crystal & symmetry & system & functional & remark & result & measured \\
\hline
monoclinic Al1 As2 Ga2 In1 P2 & Cm, monoclinic & - & SevenNet-0 (machine-learned potential) & - & mean atomic volume 23 Å3/atom & - \\
monoclinic Ge1 Mo1 Si1 & C2/c, monoclinic & - & PET-OMat-S (machine-learned potential) & - & mean atomic volume 15 Å3/atom & - \\
hexagonal Cd3 Se1 Te2 & P6$_{3}$mc, hexagonal & - & evGW0@r²SCAN & - & theoretical lowest direct bandgap 1.303 eV & - \\
orthorhombic Pt2 Rh2 Ti1 V3 & Fmmm, orthorhombic & - & MACE-MPA-0 (machine-learned potential) & - & G$_{Hill}$ 93.58 GPa; aggregate Young's modulus Y (VRH) 244.5 GPa; maximum zone-centre vibrational frequency of the computational cell 244.5 cm^-1; alloy formation enthalpy from the P4/mmm parent compounds V$_{2}$RhPt and Ti$_{2}$RhPt 12.82 meV per atom; isotropic Poisson ratio (VRH) 0.306; longitudinal wave speed c$_{L}$ in a polycrystal 5.388 km s⁻¹ & - \\
tetragonal Pd1 Si1 Sn2 Sr1 & I4mm, tetragonal & - & PET-OMat-S (machine-learned potential) & - & bulk modulus B$_{0}$ 62 GPa & - \\
Y2WN4 & Fddd & - & DFT (PBEsol) & - & shear sound speed (polycrystalline) 2.788 km s⁻¹; elastic-constant Debye temperature T$_{D}$ 381.0 K & - \\
trigonal Al3 Ni1 Pt1 Rh1 & P3m1, trigonal & -1.5% biaxial strain parallel to (0001) & DFT (PBEsol) & - & c-axis resistivity–mean free path product 8.387 10⁻¹⁶ Ω m²; E$_{strain}$ 7.079 meV per atom; half-trace of the in-plane stress tensor (compression negative) -5.825 GPa & - \\
tetragonal In5 Ru1 Y1 & P4/mmm, tetragonal & - & SCAN & - & mean atomic volume 22 Å3/atom & - \\
CaZn3SeTe3 & R3m & +1.6% biaxial strain in the (0001) plane & r2SCAN meta-GGA & - & unit cell dimension a 4.453 Å; c-axis length 43.23 Å; density 4.684 g/cm3; average nearest-neighbor distance ⟨d$_{NN}$⟩ 2.628 Å; shortest center-to-vertex distance in the Zn coordination polyhedron 2.467 Å; longest center-to-vertex distance in the Zn coordination polyhedron 2.708 Å & - \\
Ti3N4 & R-3m & - & HSE06 hybrid DFT & - & mean atomic volume 10 Å3/atom & - \\
trigonal Na4 S1 Se3 & P3m1, trigonal & - & MACE-MPA-0 (machine-learned potential) & - & enthalpy of formation -0.8 eV/atom & - \\
trigonal Ca2 F6 Zn1 & P-3m1, trigonal & - & PET-MAD-S 1.6 (machine-learned potential) & - & mean atomic volume 12 Å3/atom & - \\
tetragonal Cu1 Pt3 & I4/mmm, tetragonal & - & DFT (PBEsol) & doubtful & mean magnitude of the group velocity on the Fermi surface 2.635 10⁵ m/s & - \\
tetragonal Ag1 Al1 Ge1 Se4 & I-4, tetragonal & - & TM & - & theoretical band gap 1.6 eV & Ag1 Al1 Ge1 Se4 (phase not stated): band gap 2.02 eV \\
tetragonal Ge2 Pt4 Zn1 & P4/mmm, tetragonal & - & PET-OMat-S (machine-learned potential) & - & enthalpy of formation -0.3 eV/atom & - \\
tetragonal As4 Ge1 Mg2 Si1 & I-4, tetragonal & - & DFT (PBEsol) & - & longitudinal wave speed c$_{L}$ in a polycrystal 4.926 km s⁻¹; shear sound speed (polycrystalline) 2.584 km s⁻¹; elastic-constant Debye temperature T$_{D}$ 298.2 K & - \\
rhombohedral Pt1 Ru1 & R-3m, rhombohedral & - & PBEsol+DMFT & - & largest long-lived d-shell local moment in the paramagnetic state 0.116 μ_B; maximum instantaneous local moment of a d shell 1.603 μ_B; quasiparticle mass renormalisation 1.120 & - \\
tetragonal Al1 Nb1 Zn2 & P4/mmm, tetragonal & - & rMS-RPBEl & - & enthalpy of formation -0.3 eV/atom & - \\
tetragonal Ba4 Ca1 O5 & I4/m, tetragonal & - & HSE06 hybrid DFT & - & C33 126.9 GPa; C44 39.46 GPa; maximum zone-centre vibrational frequency of the computational cell 335.1 cm^-1; isotropic Poisson ratio (VRH) 0.278; longitudinal wave speed c$_{L}$ in a polycrystal 4.801 km s⁻¹; shear sound speed (polycrystalline) 2.662 km s⁻¹ & - \\
ThSi2-type YSi2 & I41/amd & +3% biaxial strain in the (110) plane & HSE06 hybrid DFT & without LO-TO splitting & top zone-centre optical mode 405 cm^-1 & - \\
rhombohedral B1 Br1 Cd2 Cl1 O3 Rb1 & R3, rhombohedral & - & DFT-LDA & doubtful: it includes the strain energy of another functional's geometry & enthalpy of formation -1.8 eV/atom & - \\
rhombohedral Al5 W1 & R32, rhombohedral & +3.6% uniaxial strain parallel to [1-100] & PET-MAD-S 1.6 (machine-learned potential) & without LO-TO splitting & top zone-centre optical mode 392 cm^-1 & - \\
orthorhombic Sc1 Tl1 Zr4 & Cmmm, orthorhombic & - & r²SCAN+rVV10 & - & mean atomic volume 23 Å3/atom & - \\
AgBiF4 & I41/amd & +2.4% biaxial strain in the (001) plane & DFT (PBEsol) & without LO-TO splitting & top zone-centre optical mode 406 cm^-1 & - \\